Al (aluminum) (No. 191) by HSE03 -> density of states within about 0.2 eV of the Fermi energy 0.452 states/eV per atom
VMn2GaO6 (R3) by MVS -> density of states within about 0.2 eV of the Fermi energy 0.334 states/eV per atom, spin polarization around the Fermi energy 100 %, highest spin magnetic moment among all atomic sites 4.218 Bohr magnetons
CdSSn (No. 63), at 1 GPa by rev-vdW-DF2 -> density of states within about 0.2 eV of the Fermi energy 0.262 states/eV per atom
CoRhAs2 (P-3m1) by HSE -> density of states within about 0.2 eV of the Fermi energy 0.435 states/eV per atom, average band velocity magnitude at E_F 6.793 10⁵ m/s, energy per atom referenced to the P21/m structure 50.67 meV atom⁻¹
Pt4Cu3Al (I4/mmm), -2% biaxial strain in the (001) plane by GGA-PBEsol -> density of states within about 0.2 eV of the Fermi energy 0.421 states/eV per atom, ΔE vs. the undeformed cell 6.585 meV atom⁻¹, average of the two in-plane principal stresses (tension taken as positive) -4.142 GPa
AgCuNi4 (No. 38) by BLYP -> density of states within about 0.2 eV of the Fermi energy 1.466 states/eV per atom, spin polarization around the Fermi energy -71.14 %, highest spin magnetic moment among all atomic sites 0.460 Bohr magnetons
MgRhSc2 (No. 123) by WC (remark: doubtful) -> density of states within about 0.2 eV of the Fermi energy 0.831 states/eV per atom, average band velocity magnitude at E_F 2.768 10⁵ m/s
CoPd2Si4Ti2 (No. 164), +1.6% uniaxial strain along [11-20] by v2-sregTM -> density of states within about 0.2 eV of the Fermi energy 0.605 states/eV per atom
AgCSc2Sn (No. 123), on the lattice of MgSc2CSn by GGA-PBEsol -> density of states within about 0.2 eV of the Fermi energy 0.419 states/eV per atom, Hill-averaged shear modulus G_H 57.61 GPa, Young's modulus E in the Hill approximation 145.1 GPa, C11 199.8 GPa, C12 44.29 GPa, C13 58.08 GPa
CrFeSe6Sr2 (No. 225), at 8 GPa by LAK -> density of states within about 0.2 eV of the Fermi energy 0.527 states/eV per atom, spin polarization around the Fermi energy 27.42 %, highest spin magnetic moment among all atomic sites 3.220 Bohr magnetons
Be2Hg3Se3Te2 (No. 160), at 4 GPa by LAK -> density of states within about 0.2 eV of the Fermi energy 0.373 states/eV per atom
Co4PbU (No. 216) by DFT-LDA -> density of states within about 0.2 eV of the Fermi energy 1.116 states/eV per atom
PtTe4W (No. 166) by revTPSS -> density of states within about 0.2 eV of the Fermi energy 0.405 states/eV per atom
SnHfMoS6 (P3m1) by rVV10 -> density of states within about 0.2 eV of the Fermi energy 0.235 states/eV per atom
MgCu5Sn (P4/mmm), on the lattice of MgPt5Sn by GGA-PBEsol -> density of states within about 0.2 eV of the Fermi energy 0.363 states/eV per atom
CuF6Tc (No. 148), on the lattice of TcAgF6 by GGA-PBEsol (remark: doubtful: the average over energy may be far from the value at the Fermi level itself, and can even change the other way) -> density of states within about 0.2 eV of the Fermi energy 1.846 states/eV per atom